Computed values

With r2SCAN, we obtain for Cu₂PO₄ [P-1, no. 2] (300 K) a 50% quantile of the κL-weighted phonon frequency distribution of 78 cm^-1.
Calculations on A-site-ordered perovskite Fe₄Cu₃SmO₁₂ (300 K) with r2SCAN+U yield a 50% quantile of the κL-weighted phonon frequency distribution of 65 cm^-1 and a 90% quantile of the κL-weighted phonon frequency distribution of 209 cm^-1.
With r2SCAN+U, we obtain for V₂CoK₂O₇ [P-42₁m, no. 113] (300 K) a 50% quantile of the κL-weighted phonon frequency distribution of 44 cm^-1.
With r2SCAN, we obtain for Ag3Ge5P6 [I-43m] (at 300 K) a 50% quantile of the κL-weighted phonon frequency distribution of 43 cm^-1 and a 90% quantile of the κL-weighted phonon frequency distribution of 343 cm^-1.